Q: What does DD-r²SCANH give for Na3In3SeS5 (space group P31m) (at 1 GPa)?
A: The computed direct gap Eg,dir is 3.587 eV.